First-principles data

According to SevenNet-l3i5 (machine-learned potential), Na₃SbF₆ [#146] has a formation energy of -2.65 eV per atom.
At the DFT-HSE06 level, TiMoV₂N₄ [#187] shows a formation energy of -1.02 eV per atom.